DFT results

1. CuAuSn intermetallic (space group F-43m, #216), (110) facet, 8.6 Å film: TM (remark: doubtful) N(E) within ~0.2 eV of E_F 0.359 states/eV per atom
2. stannite Ag2CdSnSe4, P(Se), 1 in 20: HSE06 cell spin magnetic moment 1 μ_B, maximum site-projected spin moment 0.347 μ_B
3. Cs3KTa3BiO12 (space group R-3m, #166): PBEsol (remark: doubtful: the cell and its end members may not have kept one structure) energy of mixing ΔE_mix (reference states: K4Ta3BiO12 and Cs4Ta3BiO12, both in space group Im-3m) 4.944 meV/atom
4. Ti2Si (space group P63/mmc), (10-10) surface, 3.8 Å film: PBEsol γ_surf 2.44 J m⁻²